reaction Mo3Si(s) + MoO2Br2(g) → MoBr2(s) + SiO2(s) + 3 Mo(s)
functional: r²SCAN+rVV10//rev-vdW-DF2
remark: this method missed its lab check, putting depositions too far uphill
reaction energy (electronic): -4.28 eV
ΔrG at 200 °C, pi = 1 bar for every gas: -3.05 eV
ΔrG at 300 °C, pi = 1 bar for every gas: -2.82 eV
ΔrG at 400 °C, pi = 1 bar for every gas: -2.59 eV

ZnO:Ga (P6₃mc) with [Ga] = 8.8×10²⁰ cm⁻³ (2.08% of Zn sites), periodically repeated neutral dopants, lattice constants fixed at the undoped r2SCAN values, no SOC
functional: LAK on r²SCAN geometries
remark: not checked against measurements
doped-to-undoped band velocity ratio at the Fermi surface, corrected for supercell band folding: 1
retained spectral weight (unfolded band, Fermi surface): 99 %
fraction of the band's weight on gallium at the Fermi surface: 1.7 %
projection of the pristine host band onto the atom the dopant replaces, at the Fermi surface: 0.9 %

SiCl2OC(CH3)(CHC(CH3)(O)) adsorbed at the Si-terminated (111) face of NiSi2
functional: RPBE//rev-vdW-DF2
remark: the same calculation in rev-vdW-DF2 missed its lab check
formation energy, gas references CH4, H2O, SiH4, HCl and H2: 4.10 eV

amorphous InGaZnO_x (In/Ga/Zn molar ratio 10/1/1), O atom (neighbours Zn at 1.99 Å (which has 5 O), In at 2.00 Å (5 O), In at 2.05 Å (5 O)), melt-quench model no. 2, without defects, 1 eV smearing, energy calibration from the experimental ZnO peak position
functional: r²SCAN with half a core hole
remark: not checked against measurements; a learned potential made the glass
peak absorption cross section at the oxygen K edge (1st peak out of 4): 0.77 Mb
X-ray absorption cross-section σ at the 2nd of 4 O K-edge peaks: 0.75 Mb
O K-edge XANES intensity at the top of peak 3 of 4 (as a cross section): 0.80 Mb
maximum cross-section of the 4th of 4 peaks in the O K-edge absorption spectrum: 0.67 Mb